Computed values

DFT-HSE06 run on CoNiZr2 (#11), (010) surface, film 4.0 angstroms in thickness (remark: doubtful: it includes the strain energy of another functional's geometry) finished: surface energy per unit area = 1.98 J m⁻²
SevenNet-0 (machine-learned potential) run on AgAuPdSn (P3m1), (11-20) surface, 9.2 Å film finished: surface energy per unit area = 0.50 J m⁻²
DFT (LDA) run on CuGaY2 (#225), (110) surface, film 9.9 angstroms in thickness (remark: doubtful: it includes the strain energy of another functional's geometry) finished: surface energy per unit area = 1.25 J m⁻²
DFT-HSE06 run on TiRhPtZn (I-4m2), (100) surface, 6.0 Å film (remark: doubtful: it includes the strain energy of another functional's geometry) finished: surface energy per unit area = 2.36 J m⁻²
r²SCAN+D4 run on NaHg (Cmcm), (001) surface, 7.7 Å film (remark: doubtful: it includes the strain energy of another functional's geometry) finished: surface energy per unit area = 0.39 J m⁻²
PET-OMAD-S (machine-learned potential) run on indium(III) telluride (#167), (0001) surface, film 10.0 angstroms in thickness finished: surface energy per unit area = -0.02 J m⁻²
DFT-PBEsol run on Br2ClIn2K (#139), (110) surface, film 12.9 angstroms in thickness finished: surface energy per unit area = 0.06 J m⁻²
DFT-PBEsol run on AlNY3 (#63), (110) surface, film 10.2 angstroms in thickness finished: surface energy per unit area = 1.25 J m⁻²
r²SCAN+D3(BJ)-ATM run on double perovskite Ca2O6OsSc, (010) surface, film 5.6 angstroms in thickness (remark: not the ground state; doubtful: it includes the strain energy of another functional's geometry) finished: surface energy per unit area = 1.70 J m⁻²
DFT-r2SCAN run on RuIrCu (P4/nmm), (100) surface, 10.7 Å film finished: surface energy per unit area = 2.75 J m⁻²
MS-PBEl run on Hf2N2Se (P63/mmc), (11-20) surface, 3.6 Å film (remark: doubtful: it includes the strain energy of another functional's geometry) finished: surface energy per unit area = 1.14 J m⁻²
EAM (force field) run on AlCo3Pt2 (#123), (101) surface, film 10.4 angstroms in thickness finished: surface energy per unit area = 2.33 J m⁻²
DFT-r2SCAN run on AgNi2Sn (#40), (100) surface, film 8.8 angstroms in thickness finished: surface energy per unit area = 0.99 J m⁻²
DFT-r2SCAN run on MoRh4 (#87), (110) surface, film 12.8 angstroms in thickness finished: surface energy per unit area = 2.69 J m⁻²
HSEsol run on RhSnSr (#129), (100) surface, film 13.4 angstroms in thickness (remark: doubtful: it includes the strain energy of another functional's geometry) finished: surface energy per unit area = 0.77 J m⁻²
PET-OMAD-S (machine-learned potential) run on Sc2Pd2Sn (P4/mbm), (100) surface, 11.2 Å film finished: surface energy per unit area = 1.39 J m⁻²
DFT-r2SCAN run on InGeTe2 (R-3m), (11-20) surface, 6.4 Å film finished: surface energy per unit area = 0.35 J m⁻²
DFT-HSE06 run on N2OZr2 (#139), (101) surface, film 3.8 angstroms in thickness finished: surface energy per unit area = 0.95 J m⁻²
SevenNet-0 (machine-learned potential) run on CoFePt (#44), (100) surface, film 3.9 angstroms in thickness finished: surface energy per unit area = 2.24 J m⁻²
PET-MAD-S 1.6 (machine-learned potential) run on silver tetraiodomercurate (#121), (101) surface, film 5.7 angstroms in thickness finished: surface energy per unit area = 0.11 J m⁻²
r²SCAN+rVV10 run on cubic potassium hexafluorogermanate, (110) surface, film 11.6 angstroms in thickness finished: surface energy per unit area = 0.29 J m⁻²
TM run on AgMgPdZr (#216), (110) surface, film 4.6 angstroms in thickness (remark: doubtful: it includes the strain energy of another functional's geometry) finished: surface energy per unit area = 1.57 J m⁻²
DFT (LDA) run on AgCuHgSiS4 (I-4), (100) surface, 13.8 Å film (remark: doubtful: it includes the strain energy of another functional's geometry) finished: surface energy per unit area = 0.79 J m⁻²
DFT-r2SCAN run on TiTa (P4/mmm), (110) surface, 8.2 Å film finished: surface energy per unit area = 2.09 J m⁻²